Simulation summary

Ba₃Ni₂O₉Se [P3m1, no. 156] by r²SCAN+U → net spin moment 0.0 μB/atom
Fe₁₂N₅Ti₁₂ [F-43m, no. 216] by r2SCAN meta-GGA → net spin moment 0.8 μB/atom
FeGeRh [P-62m, no. 189] by r2SCAN meta-GGA → enthalpy of formation -0.2 eV per atom
PaZrOs [I4mm] by r2SCAN meta-GGA → density 13.73 g/cm3, signed distance to the hull of all other phases (positive above) 246 meV per atom, cohesion energy 6.90 eV per atom, DOS at the Fermi level 0.99 per eV per atom
NiGe4 [P-3m1] by r2SCAN meta-GGA → density 5.97 g/cm3, signed distance to the hull of all other phases (positive above) 54 meV per atom, cohesion energy 4.09 eV per atom, DOS at the Fermi level 0.19 per eV per atom
SrCaNd2Co4 [P3m1] by r2SCAN meta-GGA → enthalpy of formation 0.0 eV per atom
K₂PRb [Fm-3m, no. 225], (1 0 0) face by r2SCAN meta-GGA → E_surf 0.3 J/m²
As₂CaHg₂ [P-3m1, no. 164] by r2SCAN meta-GGA → density 7.95 g/cm3, signed distance to the hull of all other phases (positive above) 68 meV per atom, cohesion energy 2.21 eV per atom, DOS at the Fermi level 0.03 per eV per atom